Simulation summary

| Formula | Space group | System | Method | Remark | Result |
|---|---|---|---|---|---|
| Si-I | - | arsenic at a substitutional site next to platinum at a substitutional site (As_Si–Pt_Si), charge state -1, S = 1, approximately C_3v symmetry | HSE06 | the ground state is unsure; sensitive to the k-mesh | total spin population on the As atoms 0.03 electrons; total spin population on the Pt atoms 0.49 electrons; total spin population on the Si atoms 1.48 electrons |
| beta-Si3N4 | P63/m | As on Si's site, charge -2, spin 1/2, about C1 symmetry | r2SCAN on HSE06 geometries | this charge is never the stable one | total spin population on the As atoms 0.55 electrons; total spin population on the N atoms 0.35 electrons; total spin population on the Si atoms 0.09 electrons |
| monoclinic ZrO2 | P21/c | As on Zr's site, charge 0, spin 1/2, about C1 symmetry | DD-PBE0 on HSE06 geometries | this charge is never the stable one | total spin population on the As atoms 0.35 electrons; total spin population on the O atoms 0.63 electrons; total spin population on the Zr atoms 0.02 electrons |
| zinc blende GaAs | F4̄3m | interstitial carbon (Cᵢ), charge q = 0, electron spin 1, symmetry ≈ Cs | r2SCAN on HSE06 geometries | - | total spin population on the As atoms 0.95 electrons; total spin population on the C atoms 0.79 electrons; total spin population on the Ga atoms 0.25 electrons |
| wurtzite GaN | - | arsenic-for-gallium substitution (As_Ga), +1 charge state, S = 1/2, near-C3v symmetry | DD-PBE0 on HSE06 geometries | this charge is never the stable one | total spin population on the As atoms 0.19 electrons; total spin population on the Ga atoms 0.06 electrons; total spin population on the N atoms 0.76 electrons |
| 4H-SiC | P6₃mc | arsenic-for-silicon substitution next to a carbon self-interstitial (As_Si–Cᵢ), 4H crystal, hexagonal (h) silicon lattice site, Q = 0, electron spin 1/2, roughly Cs defect geometry | DD-PBE0 on HSE06 geometries | - | total spin population on the As atoms 0.02 electrons; total spin population on the C atoms 0.82 electrons; total spin population on the Si atoms 0.17 electrons |
| low quartz (SiO₂) | - | arsenic-for-silicon substitution next to a nitrogen-for-oxygen substitution (As_Si–N_O), defect charge +1, electron spin 1/2, point symmetry ~C1 | DD-PBE0 on HSE06 geometries | - | total spin population on the As atoms 0.00 electrons; total spin population on the N atoms 0.91 electrons; total spin population on the O atoms 0.08 electrons; total spin population on the Si atoms 0.00 electrons |
| monoclinic HfO₂ | P2₁/c | arsenic-for-hafnium substitution (As_Hf), defect charge 0, electron spin 1/2, point symmetry ~C1 | DD-PBE0 on HSE06 geometries | this charge is never the stable one | total spin population on the As atoms 0.34 electrons; total spin population on the Hf atoms 0.02 electrons; total spin population on the O atoms 0.65 electrons |